{"formula": "bare Ru(0001) versus methylated amorphous SiO2 (a model of SiOCH), with 2.8 Si-CH3 and 1.4 OH per nm²", "case": "initial uptake of (1,3-cyclohexadiene)(p-cymene)ruthenium after the inhibitor (dimethylamino)trimethylsilane (100 Pa; a full layer wherever it stays), precursor gas at 10 Pa", "xc": "transition-state theory on r2SCAN+rVV10 (no better than guessing on published processes)", "remark": "this method missed its lab check on sticking probabilities; first steps on ideal surfaces, not a film's selectivity; one patch of a glass that a learned potential made; the limits are for a further step that takes 1 s or no time; the slab may have a lower form; this approach missed its lab check on selectivity; uptake on Ru(0001) is rough; uptake on SiOCH is rough", "lower bound on the orders of magnitude by which uptake is faster on Ru(0001) than on SiOCH at 250 °C": 4.6, "lower bound on the orders of magnitude by which uptake is faster on Ru(0001) than on SiOCH at 350 °C": 4.0, "upper limit of the log10 uptake-rate ratio Ru(0001)/SiOCH at 250 °C": 5.8, "upper limit of the log10 uptake-rate ratio Ru(0001)/SiOCH at 350 °C": 7.0}